{"formula": "InGa₅AlSb₇ (indium gallium aluminum antimonide)", "sg": "R3m", "xc": "HSE", "calculated Eg [eV]": 0.59}
{"formula": "Ta-Ti-W compound TaTiW₆", "sg": "Cmmm", "xc": "GGA-PBEsol", "Debye temperature from elastic constants [K]": 331.8}
{"formula": "IrAsTe", "sg": "Pmn21", "xc": "optB86b-vdW", "bulk modulus [GPa]": 137}
{"formula": "ordered Mg₀.₅Zn₀.₅O", "sg": "P3̄m1", "xc": "GGA-PBEsol", "volume per atom [A^3/atom]": 9.5}
{"formula": "NbPtS₃Se", "sg": "P3m1", "xc": "r²SCAN+D3(BJ)", "lowest optical phonon frequency at Γ (imaginary shown as negative) [cm⁻¹]": 18.43}
{"formula": "CsCaH₂F", "sg": "P4/mmm", "xc": "r²SCAN+D3(BJ)-ATM", "volume per atom [A^3/atom]": 18.7}
{"formula": "GaPSSe₃", "sg": "P1", "case": "under biaxial strain of +0.5% in the (001) plane", "xc": "GGA-PBEsol", "static k value": 10.5}
{"formula": "H₂Pb₂Se₂BrCl", "sg": "Cm", "xc": "LDA", "remark": "doubtful: it includes the strain energy of another functional's geometry", "HPbSeBr–HPbSeCl mixing energy (C2/m endmembers as reference) [meV per atom]": -1.115}